isolated neutral Cl–Te diatomic system, best candidate found for the electronic ground state by scalar-relativistic r2SCAN -> energy separation of the two lowest-lying electronic configurations found at an internuclear distance of 0.9 Å 0.10 eV
pristine TiN(100) compared to amorphous Si₃N₄ bearing NH₂ (4.3 nm⁻²) and NH (4.3 nm⁻²), initial uptake of tricarbonyl(trimethylenemethane)ruthenium after the inhibitor 3-hexyne (100 Pa; a full layer wherever it stays), P_prec = 10 Pa by transition-state theory on rev-vdW-DF2//r2SCAN+rVV10 (no better than guessing on published processes) (remark: this method missed its lab check on sticking probabilities; first steps on ideal surfaces, not a film's selectivity; one patch of a glass that a learned potential made; the limits are for a further step that takes 1 s or no time; the slab has a lower form; this approach missed its lab check on selectivity; uptake on TiN(100) is rough) -> lower-bound log₁₀ uptake-rate ratio, TiN(100)/Si₃N₄, at 150 °C 3.8, lower-bound log₁₀ uptake-rate ratio, TiN(100)/Si₃N₄, at 250 °C 0.6, lower-bound log₁₀ uptake-rate ratio, TiN(100)/Si₃N₄, at 350 °C -15.1, log10 of the TiN(100)/Si₃N₄ uptake rate ratio, upper limit, at 150 °C 13.7, log10 of the TiN(100)/Si₃N₄ uptake rate ratio, upper limit, at 250 °C 12.0, log10 of the TiN(100)/Si₃N₄ uptake rate ratio, upper limit, at 350 °C -5.3
tetragonal (P42/nmc) ZrO2 with La on 12.5% of the cation sites and compensating vacancies on 3.12% of the O sites, with the dopants filling adjacent cation planes in turn, normal to the polar phase's b axis, stress-free, Zr28La4O62 cell by r2SCAN+rVV10 (remark: the tetragonal cell is distorted, and is tetragonal only on average) -> mean Bader net atomic charge on lanthanum 2.15 e, mean Bader net atomic charge on zirconium 2.68 e, mean Bader net atomic charge on oxygen -1.35 e
monoclinic ZrO₂(1̄11), hydroxylated (4.5 bridging OH per nm²), reaction [C4H10O3P]H* + HfCl4 → [C4H10O3P]HfCl3* + HCl at a full inhibitor layer of butylphosphonic acid (bound by BuPO3H2 + OH* → PC4H10O3* + H2O; 4.5 per nm²), surface cell area 1.33 nm², p = 10 Pa by transition-state theory on ωB97M-V//r2SCAN+rVV10 (remark: not checked against measurements; an unconfirmed saddle; the reference layer relaxed to a lower form; with estimated vibrations) -> Arrhenius activation energy referenced to the adsorbed state at 250 °C 1.64 eV, decadic logarithm of the rate coefficient in s⁻¹ for reaction out of the adsorbed state at 250 °C -2.7, log10 γ (γ = reaction probability per collision) at 250 °C -4.8
isolated neutral Ar–As diatomic system, classical trajectories on the repulsive branch of the lowest potential curve found, at the stated c.m. energy by scalar-relativistic LDA (remark: not checked against measurements) -> diffusion cross-section Q⁽¹⁾ at E = 100 eV 3.80 Å², diffusion cross-section Q⁽¹⁾ at E = 300 eV 2.20 Å², diffusion cross-section Q⁽¹⁾ at E = 1000 eV 1.08 Å², diffusion cross-section Q⁽¹⁾ at E = 3000 eV 0.524 Å²
InGaZnO₄ (indium gallium zinc oxide) in P2/m, #10, Re-on-Ga substitution (ReGa), ordered cations, spin moment of 1 μB in the +3 charge state and 2 μB in the +2 charge state by DFT-r2SCAN (remark: this method missed its lab check) -> (+3/+2) triple donor level above the valence band 0.45 eV, (+3/+2) triple donor level below the conduction band 1.34 eV
Ni(Me-amd)2 adsorbed on Ni/Si-terminated NiSi(111), Me-amd: N,N'-dimethylacetamidinate by rev-vdW-DF2 (remark: this method missed its lab check) -> ΔE_ads (negative for stable adsorption) -4.87 eV, ΔE_form (ref. Ni(s), CH₄(g), NH₃(g), H₂(g)) 5.56 eV
GaI⁺ formation from gas-phase GaHI (e⁻ + GaHI → GaI⁺ + H + 2e⁻) by ωB97M-V//ωB97X-D3(BJ) (remark: not checked against measurements) -> 0 K thermochemical threshold energy 10.10 eV
In₂O₃:Sb (Ia-3, [Sb] = 9.5×10²⁰ cm⁻³, 3.12% of In sites), periodic array of neutral dopants, site beside 6 O, at the undoped r2SCAN lattice, site symmetry -3 by DFT-r2SCAN (remark: not checked against measurements; another form is close in energy, and other methods may prefer it) -> average Sb nearest-neighbor distance 2.057 Å, magnitude of the Sb off-centring from the lattice site 0.00 Å, mean NN distance dNN of the replaced atom (undoped host) 2.183 Å, average relative change in lattice parameter for an unconstrained cell 0.230 %, linear lattice strain per unit dopant concentration 2.41 Å³, calculated change in Eg due only to the lattice strain from the dopants -0.039 eV
amorphous Al₂O₃ with 7.2 OH/nm², reaction [C2H5O]* + MoO2Cl2 → Cl* + [C2H5O]MoO2Cl at a full inhibitor layer of ethanol (bound by EtOH + OH* → C2H5O* + H2O; 5.4 per nm²), 1.11 nm² of surface per supercell by r2SCAN+rVV10 (remark: not checked against measurements; an unconfirmed saddle; one patch of a glass that a learned potential made; the slab has a lower form) -> transition-state energy relative to the separated reactants -0.50 eV, barrier height measured from the adsorbed state 0.40 eV
gaseous CoF2(OH)⁺, sextet, cation of: difluoro(hydroxo)cobalt by ωB97X-D3(BJ) (remark: a ground state's spin is unsure) -> distance from central Co to ligand F 1.680 Å, Co–O distance 1.993 Å, ∠F–Co–F 148 deg, smallest angle between Co–F and Co–O bonds at the same Co atom 105 deg, largest ∠F–Co–O 106 deg
the gas-phase dissociative ionization e⁻ + La(OH)2 → La(OH) + OH⁺ + 2 e⁻ by r2SCAN-D4//ωB97X-D3(BJ) (remark: not checked against measurements) -> 0 K thermochemical threshold energy 18.11 eV